monoclinic Cu7Al3 (C2/m) / rMS-RPBEl / density of states within about 0.2 eV of the Fermi level 0.261 states/eV per atom
orthorhombic Si2CGe(110) surface (Fmm2), 6.5-Å-thick slab / GGA-PBEsol (remark: doubtful: the gap is so narrow that the bands may be crossed or inverted) / calculated smallest direct gap 0.256 eV